VHf2Se6, two-dimensional crystal, -1% biaxial strain in its plane
functional: PBE
electron work function: 5.44 eV

willemite-II Si3N4 in I-43d
functional: PBEsol
heat of formation: -1.09 eV per atom
observed: Si3N4 (β, P63): formation enthalpy = -827.8 kJ/mol, or -1.226 eV/atom

MgGeO3 in I4/mcm
functional: PBE
calculated density: 4.851 g/cm^3
average distance from each atom to its closest neighbor: 1.954 Å
a: 5.184 Å
lattice parameter c: 7.384 Å
⟨d_NN⟩ (Ge site, 6-fold coordination): 1.896 Å
observed: MgGeO3 (ilmenite, R-3): density = 4.97 g/cm³

Zn2Cd4S3Se3 in P3m1
functional: LDA
theoretical energy band gap: 0.55 eV

FeCo2Si6 in P-3m1
functional: r2SCAN
volume: 12.6 Å³ per atom

HfTi3N4 in Pm-3m, on the lattice of Ti3CrN4
functional: vdW-DF-C09
density of states within about 0.2 eV of the Fermi energy: 0.359 states/eV per atom

AlGaIn2N4 in Cm
functional: PBE
remark: without LO-TO splitting
ω_max(Γ): 666 cm⁻¹

chalcopyrite ZnSnP2 in I-42d, +2.4% biaxial strain in the (100) plane
functional: PET-OMAD-S+D3(BJ) (machine-learned potential)
volume: 22.0 Å³ per atom

VBaS3 in P63/mmc
functional: HSE06
theoretical energy band gap: 0.00 eV

SnTiPb2O6 in P4mm
functional: rVV10
a: 3.906 Å
lattice parameter c: 9.489 Å
calculated density: 7.764 g/cm^3
average distance from each atom to its closest neighbor: 2.070 Å
minimum first-shell coordination distance d_min of Sn: 1.973 Å
distance from Sn to its farthest first-shell neighbor: 2.077 Å

TaSiC2 in Pm
functional: r2SCAN
a: 5.666 Å
lattice parameter b: 3.209 Å
lattice parameter c: 13.49 Å
calculated density: 7.893 g/cm^3
average distance from each atom to its closest neighbor: 1.942 Å
interaxial angle β in the conventional cell: 90.88 deg

SnTiBa2O6 in Pmm2, -1.2% biaxial strain in the (100) plane
functional: MACE-MPA-0 (machine-learned potential)
volume: 13.8 Å³ per atom

TaCrSe4, two-dimensional crystal
functional: PBE
net magnetization: 0.42 μB per atom

8H-ZnS in P63mc, -2% biaxial strain in the (0001) plane
functional: GLLB-SC
CBM effective mass: 0.21 m_e
observed: unstrained ZnS (phase not stated): electron mass = 0.28 m_e (300 K)

SnZrBa2O6 in P4/mmm, +2.4% biaxial strain in the (110) plane
functional: PBEsol
a: 5.891 Å
lattice parameter c: 4.273 Å
calculated density: 6.507 g/cm^3
average distance from each atom to its closest neighbor: 2.256 Å
minimum first-shell coordination distance d_min of Ba: 2.945 Å
distance from Ba to its farthest first-shell neighbor: 3.010 Å

high tridymite (SiO2), -1% biaxial strain in the (11-20) plane
functional: PBE+D4
CBM effective mass: 0.58 m_e
observed: SiO2 (amorphous): electron mass = 0.5 m_e (film, tunnelling effective mass, thermally grown thin oxide, Fowler-Nordheim tunnelling)